Calculations on D022 NbAl3 (I4/mmm) with MS0 yield a formation energy from the elements of -0.45 eV per atom.

With LAK, we obtain for Co2HfSiGe (I4mm, #107) (superlattice period 1 + 1) (remark: doubtful: it includes the strain energy of another functional's geometry) a formation energy from the elements of -0.35 eV per atom.

Calculations on Ta4V2FeRu (P4/mmm, #123) (superlattice period 1 + 1) with PET-OMat-S (machine-learned potential) yield a formation energy from the elements of -0.21 eV per atom.

With r2SCAN, we obtain for Rb2InGaAs2H2 (P3m1) (3 + 3 superlattice) a formation energy from the elements of -0.46 eV per atom.

With PBEsol, we obtain for KRbTiCl5 (Pmmm) (1 + 1 superlattice) a formation energy from the elements of -1.87 eV per atom.

With MACE-MPA-0 (machine-learned potential), we obtain for YPdAsP (P4/nmm, #129) a formation energy from the elements of -0.98 eV per atom.

With HSE06, we obtain for Cs2PtH2 (I4/mmm, #139) a formation energy from the elements of -0.36 eV per atom.

With PET-MAD-S 1.6 (machine-learned potential), we obtain for BSiGeAs (I212121, #24) (superlattice period 1 + 1) a formation energy from the elements of -0.01 eV per atom.

With PBEsol, we obtain for ordered Cs2.5K0.5As (P-6m2, #187) a formation energy from the elements of -0.30 eV per atom.

Calculations on Hf2CoSb (P21/m) with BEEF-vdW (remark: doubtful: it includes the strain energy of another functional's geometry) yield a formation energy from the elements of -0.44 eV per atom.

Calculations on SrMg2Sn2 (I4/mmm) with r2SCAN yield a formation energy from the elements of -0.51 eV per atom.

With r2SCAN, we obtain for Pt4CuAuIn2 (P4/mmm, #123) (superlattice period 1 + 1) a formation energy from the elements of -0.39 eV per atom.